Computed values

When intergranular diffusion of P along the Σ9 (221)[1-10] symmetric tilt boundary in fcc Cu is calculated with RPBE (remark: the same calculation in r2SCAN missed its lab check), the migration barrier of the pair of substitutional P and a vacancy on Cu sites (along [1-10]) is 0.38 eV, the migration barrier of the pair of substitutional P and a vacancy on Cu sites (along [11-4]) is 0.89 eV, the migration barrier of the P interstitial or interstitialcy (along [1-10]) is 0.49 eV and the migration barrier of the P interstitial or interstitialcy (along [11-4]) is 0.95 eV.